Calculated properties

[PBEsol] cubic elemental tantalum (Im-3m), (320) facet, non-reconstructed, misoriented from the (110) plane (remark: not checked against measurements): work function Φ = 4.41 eV; vs experimental value: Ta (Im-3m): work function 4.25 eV (thermionic)
[PBE0-D3(BJ) on r2SCAN+rVV10 geometries] densified a-SiO2, reaction Si-O + HF → Si-F + H-O of one molecule with one Si-O bond, scission of a representative 1.63 Å bond, with 4 O around the attacked silicon and 2 Si subtending 148° at the leaving oxygen (remark: the glass is a bond-switching model): calculated zone-centre energy gap of the cell prior to the molecule's arrival = 8.25 eV, calculated HOMO–LUMO gap of the reactant-complex cell at Γ = 8.22 eV, calculated HOMO–LUMO gap of the transition-state cell at Γ = 8.17 eV, calculated Γ-point band gap of the product supercell = 8.14 eV